DFT results

Q: What does HSE06 on r2SCAN geometries give for an O atom (bonded to 2 In and 1 Ga; 2.85 Å from the defect) at an O vacancy (charge 0; the missing O was bonded to 1 In and 2 Ga; nearest metals Ga at 1.4 Å, Ga at 1.6 Å, In at 2.6 Å, In at 3.8 Å and In at 3.9 Å) in amorphous In-Ga oxide (In:Ga = 1:1) (remark: such values missed their lab check; a learned potential made the glass)?
A: The ¹⁷O quadrupole coupling constant (C_Q) is 4.47 MHz.

Q: What does ωB97M-V/SMD//B3LYP-D4 give for the second intermediate in the aqueous cleavage of the Si-O bond of Si(OSiH3)2(OH)-OSiH3 (a cluster model of SiO2) by water (helped by H2SO4) (3 further explicit waters, etchant at 1 mol/L, its parts already together, associative path; at this point: adduct)?
A: The Wiberg bond index of the Si–O bond to the leaving group is 0.40, the IAO charge on the central Si atom is 1.89 e and the IAO atomic charge on the departing O atom is -0.85 e.

Q: What does transition-state theory on r2SCAN+rVV10 give for Ru/Cu(111) (single adatom, B step, triangular microfacet) (remark: this method missed its lab check on barriers; the adatom is metastable, as it's lower once it enters or rearranges the surface)?
A: The hop frequency per pathway for crossing the descending step at 25 °C is 0.049 s⁻¹, the hop frequency per pathway for crossing the descending step at 100 °C is 26 s⁻¹, the hop frequency per pathway for crossing the descending step at 250 °C is 34000 s⁻¹ and the hop frequency per pathway for crossing the descending step at 400 °C is 1.8e+06 s⁻¹.

Q: What does r2SCAN ΔSCF give for a Ga atom (with a share of the trapped electrons; neighbours O at 1.88, 1.94, 1.95 and 1.99 Å; nearest metal Ga at 2.81 Å; 2.07 Å from the defect) at an O vacancy holding one H (charge -1; as H on metal; the missing O was bonded to 1 In and 3 Ga; nearest metals Ga at 1.5 Å, Ga at 2.1 Å, Ga at 2.1 Å, In at 2.3 Å and In at 3.5 Å) in amorphous In-Ga oxide (In:Ga = 1:5) (remark: not checked against measurements; a learned potential made the glass; metals trap two of the electrons, and in HSE06 such forms are almost never as stable as charge +1; without the cell's charged background, about 0.2 eV higher per unit of positive charge)?
A: The EB(Ga 2p) − ⟨EB(Ga 2p, defect-free film)⟩ is -0.39 eV.

Q: What does r2SCAN+rVV10 give for the reaction Ru(tmm)(CO)3 → Ru(tmm)(CO)2* + CO* (Ru(tmm)(CO)3 = tricarbonyl(trimethylenemethane)ruthenium) at a full inhibitor layer of benzenethiol (bound by PhSH → C6H5S* + ½ H2; 2.8 per nm²), less one molecule per cell, on bare TiN(100) surface (1.78 nm² supercell) (remark: not checked against measurements; a spectator ligand has slipped on or left its metal; an unconfirmed saddle)?
A: The apparent barrier (transition state vs. separated reactants) is 0.48 eV and the ΔE‡ shift of the TS level by the inhibitor (inhibited − uninhibited, best site on each) is 1.25 eV.

Q: What does transition-state theory on rev-vdW-DF2//r2SCAN+rVV10 give for the etch step *MoO2Cl + *Cl → MoO2Cl2(g) (the Mo is an adatom, and takes Cl from the terrace) on Mo(110) bearing 5.4 terrace Cl per nm² (1.12 nm² surface cell) (remark: not checked against measurements; the products lie above the transition state)?
A: The log₁₀ k at 25 °C (k in s⁻¹, from the initial state) is 10.9, the log₁₀ k at 250 °C (k in s⁻¹, from the initial state) is 11.7 and the log₁₀ k at 600 °C (k in s⁻¹, from the initial state) is 12.1.

Q: What does r2SCAN on HSE06 geometries give for a silicon vacancy in 3C-silicon carbide (3C polytype, charge -1, spin 3/2, about Td symmetry, nucleus: C with 4 Si at 1.88 to 1.91 Å, 2.96 Å from the atom with the most spin, mean of 12 alike)?
A: The integrated spin magnetization in the atom's Voronoi volume is 0.033 electrons.

Q: What does optB88-vdW//r2SCAN+rVV10 give for the reaction O-H* + WOCl4 → O-WOCl3* + HCl on amorphous Al2O3 with 7.2 OH per nm² (1.11 nm² cell) (remark: not checked against measurements; one patch of a glass that a learned potential made; other bonds change too; the slab has a lower form)?
A: The reaction energy from the separated reactants to the adsorbed products is -1.73 eV, the ΔE_rxn (separated reactants → separated products) is -1.20 eV and the E_des of the gaseous product is 0.53 eV.

Task: estimate the ωB97M-V without VV10//ωB97X-D3(BJ) result for gaseous Ti(OMe)3 (name: trimethoxotitanium).
Answer: permanent dipole moment (PDM) 0.04 D

Q: What does r2SCAN on HSE06 geometries give for a magnesium vacancy in magnesium oxide (MgO) (charge +2, spin 2, about D4h symmetry, nucleus: O with 6 Mg at 2.06 to 2.14 Å, 2.95 Å from the atom with the most spin, mean of 8 alike) (remark: HSE06, which gave the structure, may spread the hole too far; in a test radical the isotropic part was over 25% off the all-electron value)?
A: The ¹⁷O A_iso is -0.92 MHz and the uniaxial hyperfine constant b of the oxygen-17 nucleus (A∥ = a + 2b) is -1.57 MHz.

Task: estimate the LDA on r2SCAN+rVV10 geometries result for a shorted capacitor of tetragonal (P4mm) PbTiO3 (001) between Ag(001) electrodes (17 cation planes thick, ending in TiO2, fcc Ag strained to fit the film, abrupt single-domain model) (remark: the same calculation in HSE06 missed its lab check; the electrode is strained by up to 5.0%; carriers spilled into the film in r2SCAN+rVV10, so barriers and fields reflect a pinned band edge, not the interface).
Answer: electron barrier height for polarization directed away from the interface 0.55 eV, electron SBH at the interface on the head side of the polarization vector -0.49 eV, φBp at the interface where P points from the electrode into the film 0.99 eV and p-type Schottky barrier with polarisation pointing towards the interface 2.03 eV

Task: estimate the r2SCAN+rVV10 result for a vacuum-separated ZrO2 (110) slab containing 8 cation planes and constructed from the tetragonal structure (space group P42/nmc) (clean slab, indexed to a 3.6 × 3.6 × 5.2 Å bulk cell) (remark: not checked against measurements).
Answer: bulk energy of the parent phase with respect to monoclinic P21/c bulk 60.9 meV per cation

Q: What does r²SCAN give for an O atom (bonded to 1 In and 3 Ga; 3.44 Å from the defect) at interstitial H (charge -1; as a hydroxyl; nearest metals Ga at 2.3 Å, Ga at 2.4 Å, Ga at 2.7 Å, Zn at 2.7 Å and Zn at 2.7 Å) in amorphous InGaZnO4 (remark: such values missed their lab check; a learned potential made the glass; the structure isn't a minimum in HSE06; it may ionize in a larger cell; metals trap two of the electrons, and in HSE06 such forms are almost never as stable as charge +1; includes a lasting rearrangement of the glass)?
A: The ¹⁷O quadrupole coupling constant (C_Q) is -3.83 MHz and the EFG asymmetry parameter η is 0.52.

Task: estimate the r2SCAN with HSE06 band edges result for a chromium interstitial defect in α-silicon nitride in P31c, trigonal (Δμi = 0 for all elements, relative to the elemental phases) (remark: a lower state may be missing; not checked against measurements).
Answer: ΔHf (EF = E_VBM + Eg/2) 2.73 eV and most stable charge state with the Fermi level at midgap 1 e

Task: estimate the harmonic transition-state theory on RPBE//rev-vdW-DF2 result for the reaction SiH(CH3)3* → SiH(CH3)2* + CH3* on Ni(111) (remark: it probably has a faster way to split).
Answer: log10 of the backward rate constant in site⁻¹ s⁻¹ at 300 °C and unit coverages -6.6 and log10 of the reactive sticking coefficient at 300 °C -22.0

Task: estimate the PW6B95-D3(BJ)//ωB97X-D3(BJ) result for the reactant complex of the gas-phase ligand exchange Cu(Me-amd) + SiH2Cl2 → CuCl + SiH2ClN(C(CH3)(NCH3))(CH3) (singlet; Me-amd: N,N'-dimethylacetamidinate) (remark: not checked against measurements).
Answer: ΔH(298 K) relative to separated reactants -84.0 kJ mol⁻¹